First-principles data

Task: estimate the r2SCAN meta-GGA result for an O atom (bonded to 2 In and 1 Ga at 1.87 to 2.15 Å) in amorphous 2:2:1 indium-gallium-zinc oxide (pristine, quenched model 8) (remark: such values missed their lab check; a learned potential made the glass).
Answer: C_Q (e²qQ/h) of ¹⁷O 4.91 MHz and asymmetry ηQ of the quadrupole coupling tensor 0.50